Calculations on the reaction hexyne → C6H9* + H* (by C-H scission; hexyne = 3-hexyne) on Pt(111) (clean surface) (surface cell area 1.07 nm²) with RPBE//r²SCAN+rVV10 (remark: not checked against measurements; its electronic state is in doubt) yield a reaction energy (from the separated reactants to the adsorbed products, with the surface annealed) of -0.99 eV.

With RPBE//rev-vdW-DF2, we obtain for COOH* → CO2* + H* on Co/Si-terminated CoSi2(110) (remark: not checked against measurements) a reaction energy (each species adsorbed separately) of 0.17 eV.